Computed values

Formula & Space group & System & Theory & Result \\
\hline
Ba5V3O13 (barium vanadium oxide) & P63/m & - & r²SCAN & lowest optical vibration 44 cm⁻¹ \\
CuSb3 & R-3m & (10-17) surface & r²SCAN+rVV10 & work function 4.5 eV \\
Ta3Si2 (tantalum silicide) & P4/mbm & - & vdW-DF-cx & formation energy -0.6 eV per atom \\
LiZr3Te6 (lithium zirconium telluride) & P-3m1 & - & r²SCAN+rVV10 & plasma frequency along a 3.04 eV; plasma frequency along b 3.04 eV; plasma frequency along c 0.71 eV; highest plasma frequency of any direction 3.04 eV \\